Ca₃PCl₃ perovskite, +1.2% shear, axes [110] and [001] by DFT-PBE -> ΔE vs. the undeformed cell 0.265 meV atom⁻¹, shear stress component 0.264 GPa
Cs₂RbInF₆ (Fm3̄m, no. 225), -3% [111] uniaxial strain by PET-OMat-S (machine-learned potential) -> ΔE vs. the undeformed cell 1.323 meV atom⁻¹, uniaxial stress (tension positive) -0.670 GPa
Ba₂LaNbO₆ (C2/m, no. 12), (001) plane strained biaxially by -3%, remaining dimensions unchanged by PET-OMAD-S (machine-learned potential) -> ΔE vs. the undeformed cell 23.05 meV atom⁻¹, half-trace of the in-plane stress tensor (compression negative) -8.157 GPa
W₄Se₅Te₃ (Cm, no. 8), +5.4% shear, axes [100] and [010] by PBE+D3(BJ) -> ΔE vs. the undeformed cell 5.186 meV atom⁻¹, shear stress component 1.338 GPa
NiAs-type CrTe, +2.25% shear, axes [112̄0] and [0001] by PET-OMat-S (machine-learned potential) -> ΔE vs. the undeformed cell 0.942 meV atom⁻¹, shear stress component 0.589 GPa
GeSb₂SeTe₃, 2D sheet, uniaxial strain of +1% parallel to the shortest primitive vector, no Poisson relaxation by DFT (LDA) -> ΔE vs. the undeformed cell 0.640 meV atom⁻¹, 2D uniaxial stress σ (positive in tension) 0.996 N/m
ZrSi₄GeN₈ (I4̄, no. 82), ε_biax = -0.8% in the (001) plane by GFN1-xTB (tight binding) -> ΔE vs. the undeformed cell 0.806 meV atom⁻¹, half-trace of the in-plane stress tensor (compression negative) -1.428 GPa
ScNbSi₂ (Pmn2₁, no. 31), ε_biax = +2.4% in the (010) plane by PET-MAD-S 1.6 (machine-learned potential) -> ΔE vs. the undeformed cell 15.08 meV atom⁻¹, half-trace of the in-plane stress tensor (compression negative) 5.787 GPa
kalsilite (KAlSiO4) (P63), -3% biaxial strain in the (11-20) plane by PET-OMAD-S (machine-learned potential) -> ΔE vs. the undeformed cell 12.89 meV atom⁻¹, half-trace of the in-plane stress tensor (compression negative) -4.794 GPa
MnP-type FeP (Pnma), +3% biaxial strain in the (010) plane by SevenNet-l3i5 (machine-learned potential) -> ΔE vs. the undeformed cell 14.76 meV atom⁻¹, half-trace of the in-plane stress tensor (compression negative) 7.495 GPa
ZrMoC₂ (P4/mmm, no. 123), ε_biax = +0.75% in the (001) plane by DFT-PBEsol (remark: doubtful) -> ΔE vs. the undeformed cell 2.449 meV atom⁻¹
Cd₄Hg₄S₇Se (Pm, no. 6), ε_biax = +0.5% in the (001) plane by RPBE -> ΔE vs. the undeformed cell 0.320 meV atom⁻¹, half-trace of the in-plane stress tensor (compression negative) 0.369 GPa
Nb₂O₅ (Cmmm, no. 65), +0.8% [100] uniaxial strain by DFT-PBEsol -> ΔE vs. the undeformed cell 0.585 meV atom⁻¹, uniaxial stress (tension positive) 1.889 GPa
hexagonal La2O2S (P-3m1), +2.4% biaxial strain in the (11-20) plane by optB88-vdW -> ΔE vs. the undeformed cell 11.57 meV atom⁻¹, half-trace of the in-plane stress tensor (compression negative) 3.857 GPa
Sr₂HfSnO₆ (I4/m, no. 87), +2% [110] uniaxial strain, lateral dimensions fixed by DFT-r2SCAN -> ΔE vs. the undeformed cell 4.684 meV atom⁻¹, uniaxial stress (tension positive) 5.440 GPa
Y₂Sc₂InGa₂N₇ (Imm2, no. 44), ε_biax = -1% in the (010) plane by MACE-MPA-0 (machine-learned potential) -> ΔE vs. the undeformed cell 2.643 meV atom⁻¹, half-trace of the in-plane stress tensor (compression negative) -3.546 GPa